Crystal; System; Functional; Remark; Result
Ge(110):H (1 H per top Ge); etch step (*Ge)(*GeH)2Ge(OH) + H2O(g) + NH3(g) → (*GeH)2Ge(OH)2 + *GeH + NH3(g) (H2O breaking the Ge-Ge back bond, with NH3 as the proton's relay), simulation box with 1.36 nm² in-plane area; RPBE//r²SCAN+rVV10; not checked against measurements; "co-adsorption energy of both molecules before reaction (negative if bound) -0.34 eV; reaction energy (from the separated reactants to the separated products) 0.55 eV; reaction energy (from the separated reactants to the adsorbed products, before desorption) 0.56 eV; desorption energy of the gaseous product -0.01 eV"
α-cristobalite SiO2(101) with 4.9 single silanols per nm²; reaction O-H* + Si(OEt)4 + H2O → O-Si(OEt)3* + EtOH + H2O (first ligand exchange), 1.63 nm² cell; HSE06-D3(BJ)//r²SCAN+rVV10; not checked against measurements; "co-adsorption energy of both molecules before reaction (negative if bound) -2.11 eV; reaction energy (from the separated reactants to the separated products) -0.94 eV; reaction energy (from the separated reactants to the separated products, at the best site found) -1.17 eV; reaction energy (from the separated reactants to the adsorbed products, before desorption) -2.02 eV; desorption energy of both gaseous products 1.08 eV"
β-Si3N4(0001) with 6.0 NH2 and 6.0 NH per nm²; etch step (*N)2(*NH)Si(OH) + H2O(g) + NH3(g) → (*N)2Si(OH)2···*NH2 + NH3(g) (H2O adding across the Si-N back bond (to *NH), with NH3 as the proton's relay), 1.50 nm² cell; HSE06-D3(BJ)//r²SCAN+rVV10 with a ωB97M-V cluster correction; not checked against measurements; "co-adsorption energy of both molecules before reaction (negative if bound) -0.87 eV; reaction energy (from the separated reactants to the separated products) 1.25 eV; reaction energy (from the separated reactants to the adsorbed products, before desorption) 0.81 eV"
hydroxylated monoclinic ZrO2(-111), with 2.3 terminal OH, 2.3 bridging OH and 2.3 H2O per nm²; etch step *Zr + *OH + HCl(g) + H2O(g) → *Zr-Cl + H2O(g) + H2O(g) (HCl turning OH into H2O, with H2O as the proton's relay), 1.33 nm² cell; HSE06-D3(BJ)//r²SCAN+rVV10; not checked against measurements; "co-adsorption energy of both molecules before reaction (negative if bound) -1.35 eV; reaction energy (from the separated reactants to the separated products) -0.55 eV; reaction energy (from the separated reactants to the separated products, at the best site found) -0.61 eV; reaction energy (from the separated reactants to the adsorbed products, before desorption) -2.09 eV; desorption energy of both gaseous products 1.54 eV"